DFT results

Calculations on CdMgTeS (space group Cm) with DFT (LDA) (remark: doubtful) yield an orientationally averaged effective hole mass (harmonic average) of 0.615 m_0.
Calculations on SnSr$_3$BaS$_5$ (space group Cm) with DFT-r2SCAN (remark: doubtful) yield an orientationally averaged effective hole mass (harmonic average) of 0.401 m_0.
With SOGGA11, we obtain for Sn$_2$Pb$_2$TeSe$_3$ (space group Cm) an orientationally averaged effective hole mass (harmonic average) of 0.232 m_0.
With DFT-HSE06, we obtain for Be$_2$Si$_2$AsP$_3$ (space group Pm) an orientationally averaged effective hole mass (harmonic average) of 0.405 m_0 and an energy relative to the composition-weighted average of BeSiP$_2$ and BeSiAs$_2$ in their Pmn21 forms of 6.731 meV/atom.
With DFT-PBEsol, we obtain for Bi$_2$Al$_2$Pt$_4$ZrHf$_3$ (space group C2) an orientationally averaged effective hole mass (harmonic average) of 0.573 m_0 and an energy relative to the composition-weighted average of Zr$_2$Pt$_2$AlBi and Hf$_2$Pt$_2$AlBi in their I$\bar{4}$2d forms of -0.355 meV/atom.
Calculations on half-Heusler IrTiAs with r2SCAN+SOC yield an orientationally averaged effective hole mass (harmonic average) of 0.365 m_0.
Calculations on ZrTeS4 (space group C2/m) with r2SCAN+D3(BJ) yield an orientationally averaged effective hole mass (harmonic average) of 0.265 m_0.
Calculations on hafnium germanate (space group P2$_1$2$_1$2) with MS0 yield an orientationally averaged effective hole mass (harmonic average) of 1.588 m_0.
With TASK, we obtain for PtHf$_2$Se$_4$Te$_2$ (space group Cm) an orientationally averaged effective hole mass (harmonic average) of 0.291 m_0.
With DFT-PBEsol, we obtain for Sc$_3$Y$_2$LaO$_9$ (space group Cm) (remark: doubtful) an orientationally averaged effective hole mass (harmonic average) of 4.992 m_0.
Calculations on Al$_2$SiSe (space group I$\bar{4}$2d) with DFT-PBEsol yield an orientationally averaged effective hole mass (harmonic average) of 0.557 m_0, a G$_{Hill}$ of 31.24 GPa, a VRH Young's modulus of 80.45 GPa, an elastic stiffness constant C$_{11}$ of 89.54 GPa and an elastic stiffness constant C$_{12}$ of 51.45 GPa.
With DFT-HSE06, we obtain for Hg$_2$CdTe$_3$ (space group Cmc2$_1$) an orientationally averaged effective hole mass (harmonic average) of 0.114 m_0.